| Crystal | Symmetry | Case | Theory | Remark | Formation energy [eV] |
|---|---|---|---|---|---|
| Ge<sub>3</sub>Sn | P-4m2 | neutral Li interstitial defect (Li<sub>i</sub>), 32-atom supercell, Ge-rich conditions | DFT-PBEsol | - | -0.17 |
| hcp copper | - | neutral native Cu interstitial (Cu<sub>i</sub>), vs. pure elements, 36 atoms/cell | EAM (force field) | - | 3.41 |
| PtSn<sub>3</sub>Se<sub>8</sub> | P-3m1 | neutral missing Se atom (VSe) (site 4 of 4), vs. pure elements, 36 atoms/cell | DFT-PBE | doubtful: it includes the strain energy of another functional's geometry | 0.90 |
| GeSi2N4 | Imma | neutral N vacancy (next to 2 Ge and 2 Si), 28-atom cell, from the pure elements | DFT (LDA) | doubtful: it includes the strain energy of another functional's geometry | 4.63 |
| spinel germanium nitride | - | neutral Li interstitial defect (Li<sub>i</sub>), 28-atom supercell, N-rich conditions | rSCAN | doubtful: it includes the strain energy of another functional's geometry | 2.82 |
| Pb<sub>2</sub>Ag<sub>5</sub>O<sub>6</sub> | P-31m | neutral missing Pb atom (VPb), vs. pure elements, 26 atoms/cell | SevenNet-l3i5 (machine-learned potential) | - | 4.65 |
| NbTaN<sub>2</sub> | P-6m2 | neutral missing N atom (VN), vs. pure elements, 36 atoms/cell | SevenNet-0 (machine-learned potential) | - | 3.36 |
| Al<sub>7</sub>Cu | C2/m | neutral missing Al atom (VAl) (site 4 of 4), 32-atom supercell, Al-rich conditions | SevenNet-l3i5 (machine-learned potential) | - | 0.29 |
| GeSi5 | I-4m2 | neutral Ge vacancy, 30-atom cell, Ge-rich | revPBE | - | 3.41 |
| Ga4AlP5 | Imm2 | neutral P vacancy (next to 2 Al and 2 Ga), 30-atom cell, from the pure elements | DFT-r2SCAN | doubtful: it includes the strain energy of another functional's geometry | 4.45 |
| ScInO3 | R32 | neutral Sc vacancy, 40-atom cell, from the pure elements | AM05 | doubtful: it includes the strain energy of another functional's geometry | 13.35 |
| alpha-yttrium trialuminide | - | neutral missing Al atom (VAl), 24-atom supercell, Al-rich conditions | DFT-r2SCAN | - | 1.76 |
| Ge<sub>3</sub>Si<sub>3</sub>N<sub>8</sub> | R3 | neutral missing Ge atom (VGe), vs. pure elements, 28 atoms/cell | PW91 | doubtful: it includes the strain energy of another functional's geometry | 7.81 |
| InAs (indium arsenide) | - | neutral In on the As site (InAs), 32-atom supercell, In-rich conditions | DFT-PBE | - | 1.66 |
| Ta<sub>3</sub>GeSi<sub>5</sub> | C2 | neutral Si on the Ta site (SiTa) (10-fold site), vs. pure elements, 27 atoms/cell | PET-OMat-S (machine-learned potential) | - | 4.09 |
| Ge3Si4 | P1 | neutral Si vacancy (site 2 of 8), 28-atom cell, Si-rich | DFT-PBE | - | 2.55 |